First-principles data

## antiferrodistortive SrTiO3, oxygen–strontium divacancy (V(O)–V(Sr)), charge 0, on the O site with 2 Ti at 1.96 Å and 4 Sr at 2.67 to 2.85 Å, atom: Sr with 11 O at 2.60 to 2.92 Å, 2.8 Å from the defect
r2SCAN results
Bader charge of Sr (ground state): 1.62 e
change in the Bader charge of Sr (from the perfect crystal): -0.01 e

## one Sr atom on a freestanding ML h-BN membrane with a single B-site vacancy (V_B), adatom at its binding site
r2SCAN+rVV10 results
Bader charge of Sr: 1.54 e
Hirshfeld moment of Sr: 0.01 μB
net spin moment: 1 μB
shortest Sr-N distance: 2.27 Å